{"formula": "tellurantimony (Sb₂Te₃)", "case": "Pᵢ center, in the growth that favours it most, with chemical potentials relative to the elements of 0 eV for P", "xc": "r2SCAN+rVV10 with HSE06 band edges + a hydrogenic model with r2SCAN's band mass", "remark": "an unsure finite-size correction; a lower state may be missing; not checked against measurements", "defect formation energy at the valence band maximum (q = 0) [eV]": 1.96}